At the HSE06+D3(BJ) level, Al substituting for Zn (site 2 of 2) in ZnSbN (Cm) (1 in 10) (remark: doubtful: the average over energy may be far from the value at the Fermi level itself, and can even change the other way) shows a density of states within about 0.4 eV of the Fermi energy of 0.142 states/eV per atom.

At the TASK level, a Ge_Ta center in tantalum disilicide (TaSi2) (P3_112) (1 out of 9) (remark: doubtful: the average over energy may be far from the value at the Fermi level itself, and can even change the other way) shows a density of states within about 0.4 eV of the Fermi energy of 0.253 states/eV per atom.

According to DFT-HSE06, a La_Ca center in Pd4CaP2 (P4_2/mnm) (1 out of 4) has a density of states within about 0.4 eV of the Fermi energy of 0.336 states/eV per atom.

At the r2SCAN+SOC level, a P_Ge center in YLaGeSe (R3m) (1 out of 7) shows a density of states within about 0.4 eV of the Fermi energy of 0.178 states/eV per atom.

According to vdW-DF-C09, GaRhV2 (I4/mmm) has a density of states within about 0.4 eV of the Fermi energy of 0.775 states/eV per atom.

At the DFT-HSE06 level, CuRh4Sr2Sb3 (P-4m2) shows a density of states within about 0.4 eV of the Fermi energy of 0.495 states/eV per atom.

At the DFT-HSE06 level, Pd9PtNb2 (P4/mmm) shows a density of states within about 0.4 eV of the Fermi energy of 0.307 states/eV per atom.

At the r2SCAN+SOC level, a neutral V_Pt center (site 2 of 5) in Ag5Pt7 (Pmm2) (supercell size: 36 atoms) shows a density of states within about 0.4 eV of the Fermi energy of 0.663 states/eV per atom.

At the DFT-HSE06 level, a W_Ti center in L12 Pt3Ti (1 out of 8) (remark: doubtful) shows a density of states within about 0.4 eV of the Fermi energy of 0.561 states/eV per atom.

According to DFT-r2SCAN, a neutral Y-on-Fe antisite in YFeB (P4/nmm) (24-atom cell) has a density of states within about 0.4 eV of the Fermi energy of 0.642 states/eV per atom, a spin polarization near the Fermi level of -15.69 %, a total spin moment ms of the cell of 10.67 μB and a highest spin magnetic moment among all atomic sites of 2.117 μB.

According to DFT-r2SCAN, Ti6NiAl2 (P-62m) has a density of states within about 0.4 eV of the Fermi energy of 1.010 states/eV per atom.

According to r2SCAN+SOC, a Si_C center (site 2 of 2) in W4C3 (I4/mmm) (1 out of 15) has a density of states within about 0.4 eV of the Fermi energy of 0.403 states/eV per atom.